Calculated properties

Within ωB97M-V//ωB97X-D3(BJ), the appearance of O⁺ from gaseous CrO2(OH)2 under electron impact (co-products: CrO(OH)2 + 2 e⁻) (remark: not checked against measurements; unsure, as CCSD(T) disagrees; the double hybrid and the other functionals disagree) is found to have a thermochemical threshold energy at 0 K of 17.61 eV. the gas-phase dissociative electron attachment e⁻ + Zr(NHMe)4 → Zr(NHMe)3⁻ + NHMe was studied in ωB97M-V//ωB97X-D3(BJ) (remark: not checked against measurements), where its thermochemical threshold energy at 0 K equals 3.84 eV.